Task: estimate the HSE06 result for the Zn$_{Zr}$ defect in monoclinic ZrO$_2$ [P2$_1$/c] (charge -1, spin 1/2, about C1 symmetry, nucleus: Zr with 7 O at 2.02 to 2.33 Å, 4.67 Å from the atom with the most spin) (remark: this charge is never the stable one; the isotropic part is numerically unsure by about 3 MHz; the isotropic part lacks core polarization).
Answer: principal ⁹¹Zr hyperfine value (smallest in size) -5.95 MHz, principal ⁹¹Zr hyperfine value (middle in size) -6.04 MHz and principal ⁹¹Zr hyperfine value (largest in size) -9.51 MHz